At the HSE06 hybrid DFT level, a neutral missing Co atom (v_Co) in CaCoPdGe2 (I-4m2, tetragonal) (simulation box of 25 atoms) shows a density of states within about 0.4 eV of the Fermi level of 0.369 states/eV per atom, a spin polarisation near the Fermi level of 2.81 %, a net spin moment of the cell of 6.146 μB and a largest spin moment on one atom of 1.802 μB.

At the DFT (PBEsol) level, a (11-20)-oriented surface of MgCdZnSe3 (P3m1, trigonal) (slab thickness = 8.3 Å) shows a surface energy of 0.38 J/m2.

According to DFT-LDA, a neutral Ir-on-S antisite defect (Ir_S) (site 2 of 2) in CuIrS2 (P21/m, monoclinic) (simulation box of 32 atoms) has a net spin moment of the cell of 0.998 μB and a largest spin moment on one atom of 0.485 μB.

According to DFT-LDA, MgZn2S2Te (Imm2, orthorhombic) has an electron effective mass of 0.15 m_e.

At the DFT (PBEsol) level, a (010)-oriented surface of Na6MgSn2 (C2/m, monoclinic) (slab thickness = 10.9 Å) shows a density of states within about 0.2 eV of the Fermi level of 0.196 states/eV per atom.

According to DFT (PBEsol), As incorporated on the O sublattice (As_O) (4-fold site) in hexagonal Y2O3 (P-3m1, trigonal) (11.1% As substitution) has a net spin moment of the cell of 1 μB and a largest spin moment on one atom of 0.358 μB.

At the HSE06 hybrid DFT level, the (110) surface of Hf2RuZn (P4/mmm) (6.8 Å film) (remark: doubtful: it includes the strain energy of another functional's geometry) shows a surface energy of 2.01 J/m2.

At the PBEsol+SOC level, Ti incorporated on the Cd sublattice (Ti_Cd) in CdSiP2 (I-42d, tetragonal) (on 1 of 10 sublattice sites) shows a net spin moment of the cell of 2 μB, a largest spin moment on one atom of 1.246 μB and a largest orbital moment on one atom, in size of 0.022 μB.